Calculated properties

Compound, Case, Theory, Force pulling the OSiF3 back (at 134.38 fs) [eV/Å]
"α-cristobalite SiO2(101) with 4.9 F per nm², then modified (O replaced by 2 F: 3.7 per nm²)", "recoil ejection of OSiF3 from the surface, kick along the outward normal to the group OSiF3 as a whole, which has 1 O-Si bond to the surface and whose O lies 2.54 Å below the highest atom, 1.63 nm² cell at 0 K, one trajectory after a recoil of 13.1 eV", r²SCAN molecular dynamics, 0.13